Computed values

clean ruthenium (0001) surface, reaction Ru(tmm)(CO)3 → C7H5O3Ru* + H* (by C-H scission; Ru(tmm)(CO)3 = tricarbonyl(trimethylenemethane)ruthenium) at a full inhibitor layer of octylphosphonic acid (bound by OctPO3H2 → PC8H18O3* + ½ H2; 5.7 per nm²), less one molecule per cell,, surface cell area 1.57 nm² by r2SCAN+rVV10 (remark: not checked against measurements; from a constrained structure, not a true saddle; the reference layer relaxed to a lower form) -> ETS relative to the separated reactants 2.89 eV, activation barrier from the adsorbed state 3.47 eV, ΔETS, inhibited minus uninhibited surface, each at its best site 6.52 eV
amorphous Si3N4 with 4.3 F and 4.3 NH per nm², reaction N-H* + Ru(EtCp)2 → N-Ru(EtCp)* + EtCpH (Ru(EtCp)2 = bis(ethylcyclopentadienyl)ruthenium), 1.16 nm² cell by HSE06-D3(BJ)//r2SCAN+rVV10 (remark: r2SCAN+rVV10 missed its lab check on barriers; its edge-sharing tetrahedra may be unusually reactive; one patch of a glass that a learned potential made; the slab has a lower form) -> ETS relative to the separated reactants 1.71 eV
amorphous MoO3 surface bearing 4.1 OH groups per square nanometer, a model of the native oxide on Mo metal, reaction [C4H9S]* + Ru(tmm)(CO)3 → [C4H9S]Ru(tmm)(CO)2* + CO (Ru(tmm)(CO)3 = tricarbonyl(trimethylenemethane)ruthenium) at a full inhibitor layer of butanethiol (bound by BuSH + OH* → C4H9S* + H2O; 4.1 per nm²), less one molecule per cell,, surface cell area 1.46 nm² by rev-vdW-DF2//r2SCAN+rVV10 (remark: not checked against measurements; from a constrained structure, not a true saddle; one patch of a glass that a learned potential made) -> ETS relative to the separated reactants 1.27 eV, activation barrier from the adsorbed state 1.97 eV
TiN(111) + 1 ML O (next-layer N sites) + 1/3 ML H (on O), reaction Ru(PhEt)(Et-chd) → Ru(PhEt)* + Et-chd (with further changes of bonds; Ru(PhEt)(Et-chd) = (1-ethyl-1,4-cyclohexadiene)(ethylbenzene)ruthenium), surface cell area 0.93 nm² by RPBE//r2SCAN+rVV10 (remark: r2SCAN+rVV10 missed its lab check on barriers; from a constrained structure, not a true saddle) -> ETS relative to the separated reactants 1.43 eV
Mo(110), with half a layer of O in threefold hollows (2×1), reaction [C4H9S]* + Ru(tmm)(CO)3 → [C4H9S]Ru(tmm)(CO)2* + CO (Ru(tmm)(CO)3 = tricarbonyl(trimethylenemethane)ruthenium) at a full inhibitor layer of butanethiol (bound by BuSH → C4H9S* + ½ H2; 5.0 per nm²), 1.82 nm² cell by rev-vdW-DF2//r2SCAN+rVV10 (remark: not checked against measurements; from a constrained structure, not a true saddle) -> ETS relative to the separated reactants 2.95 eV, activation barrier from the adsorbed state 3.43 eV
bare Cu(111), reaction [C4H9S]* + TiBr4 → Br* + [C4H9S]TiBr3 at a full inhibitor layer of butanethiol (bound by BuSH → C4H9S* + ½ H2; 6.1 per nm²), 1.48 nm² cell by optB88-vdW//r2SCAN+rVV10 (remark: not checked against measurements; an inhibitor lifts off the surface, over an unknown barrier; includes a rearrangement of the surface; the top may be a constrained point on the way into the layer) -> ETS relative to the separated reactants 2.52 eV
amorphous SiO2 with 4.1 OH/nm², reaction O-[C6H15Si]* + HfCl4 → O-HfCl3* + [C6H15Si]Cl at a full inhibitor layer of (tert-butyl)(dimethylamino)dimethylsilane (bound by SiMe2(tBu)(NMe2) + H* → SiC6H15* + C2H7N; 2.1 per nm²), less one molecule per cell,, surface cell area 1.45 nm² by rev-vdW-DF2//r2SCAN+rVV10 (remark: not checked against measurements; one patch of a glass that a learned potential made; the slab has a lower form) -> ETS relative to the separated reactants 1.15 eV, activation barrier from the adsorbed state 2.00 eV, reaction energy from the separated reactants to the adsorbed products -0.13 eV, ΔE, separated reactants → separated products 0.25 eV
bare amorphous Al2O3, reaction Ru(tmm)(CO)3 → Ru(tmm)(CO)2* + CO (Ru(tmm)(CO)3 = tricarbonyl(trimethylenemethane)ruthenium), 1.11 nm² cell by r2SCAN+rVV10 (remark: this method missed its lab check on barriers; one patch of a glass that a learned potential made) -> ETS relative to the separated reactants 0.02 eV
clean tungsten (110) surface, reaction [C4H9S]* + Hf(NMe2)4 → NMe2* + [C4H9S]Hf(NMe2)3 (Hf(NMe2)4 = tetrakis(dimethylamido)hafnium) at a full inhibitor layer of butanethiol (bound by BuSH → C4H9S* + ½ H2; 6.1 per nm²), surface cell area 1.48 nm² by rev-vdW-DF2//r2SCAN+rVV10 (remark: not checked against measurements; an inhibitor lifts off the surface, over an unknown barrier; from a constrained structure, not a true saddle) -> ETS relative to the separated reactants 8.07 eV, activation barrier from the adsorbed state 8.48 eV
bare TaN(100) (cubic, distorted), reaction Ru(EtCp)(dmpd) → C14H19Ru* + H* (by C-H scission, on the surface's metal atoms; Ru(EtCp)(dmpd) = (2,4-dimethylpentadienyl)(ethylcyclopentadienyl)ruthenium), surface cell area 1.54 nm² by r2SCAN+rVV10 (remark: this method missed its lab check on barriers; a higher saddle may lie on the way; a structure isn't fully relaxed; its electronic state is in doubt; other bonds change too; the ideal slab's distortion is peculiar to this cell) -> ETS relative to the separated reactants -1.80 eV
amorphous HfO2 with 6.7 OH/nm², reaction [C4H9S]* + InMe3 → Me* + [C4H9S]InMe2 (InMe3 = trimethylindium) at a full inhibitor layer of butanethiol (bound by BuSH + OH* → C4H9S* + H2O; 3.3 per nm²), surface cell area 1.19 nm² by ωB97M-V//r2SCAN+rVV10 (remark: not checked against measurements; from a constrained structure, not a true saddle; one patch of a glass that a learned potential made; the products lie above the transition state) -> ETS relative to the separated reactants -0.21 eV
NiSi(010) without adsorbates, in the Pnma convention that takes b as the shortest axis, reaction Ru(EtCp)2 → Ru(EtCp)* + EtCp* (Ru(EtCp)2 = bis(ethylcyclopentadienyl)ruthenium) at a full inhibitor layer of (dimethylamino)trimethylsilane (bound by SiMe3(NMe2) → SiC5H14N* + ½ H2; 0.9 per nm²), surface cell area 1.13 nm² by optB88-vdW//r2SCAN+rVV10 (remark: not checked against measurements; from a constrained structure, not a true saddle; the slab has a lower form) -> ETS relative to the separated reactants 0.74 eV, activation barrier from the adsorbed state 2.17 eV, ΔETS, inhibited minus uninhibited surface, each at its best site 2.35 eV
hydroxyl-covered wurtzite ZnO(0001) (bridging OH coverage 5.6 nm⁻²), reaction O-[C3H9Si]* + Ru(EtCp)2 → O-Ru(EtCp)* + [C3H9Si]EtCp (Ru(EtCp)2 = bis(ethylcyclopentadienyl)ruthenium) at a full inhibitor layer of (dimethylamino)trimethylsilane (bound by SiMe3(NMe2) + H* → SiC3H9* + C2H7N; 2.8 per nm²), less one molecule per cell,, surface cell area 1.44 nm² by rev-vdW-DF2//r2SCAN+rVV10 (remark: not checked against measurements; from a constrained structure, not a true saddle; the polar slab has an unscreened field) -> ETS relative to the separated reactants 4.08 eV, activation barrier from the adsorbed state 4.92 eV
hydroxylated hexagonal La2O3(0001) (10.0 OH/nm²), reaction MoCl5 → MoCl4* + Cl*, surface cell area 1.20 nm² by HSE06-D3(BJ)//r2SCAN+rVV10 (remark: r2SCAN+rVV10 missed its lab check on barriers; a higher saddle may lie on the way; a lower path may exist; other bonds change too; the slab has a lower form; the surface has many forms, and lower ones may exist) -> ETS relative to the separated reactants -4.62 eV
native oxide of Co metal (wurtzite CoO(0001) model, 5.7 bridging OH groups per nm²), reaction [C4H9S]* + Ru(tmm)(CO)3 → [C4H9S]Ru(tmm)(CO)2* + CO (Ru(tmm)(CO)3 = tricarbonyl(trimethylenemethane)ruthenium) at a full inhibitor layer of butanethiol (bound by BuSH + OH* → C4H9S* + H2O; 5.7 per nm²), surface cell area 1.40 nm² by r2SCAN+rVV10 (remark: not checked against measurements; from a constrained structure, not a true saddle) -> ETS relative to the separated reactants 5.92 eV, activation barrier from the adsorbed state 6.30 eV
bare CoSi2(111), ending in a Si-Co-Si trilayer, reaction HfCl4 → HfCl3* + Cl* at a full inhibitor layer of butanethiol (bound by BuSH → C4H9S* + H*; 3.6 per nm²), less one molecule per cell,, 1.10 nm² cell by optB88-vdW//r2SCAN+rVV10 (remark: not checked against measurements; the top may be a constrained point on the way into the layer) -> ETS relative to the separated reactants -0.45 eV, ΔETS, inhibited minus uninhibited surface, each at its best site 0.37 eV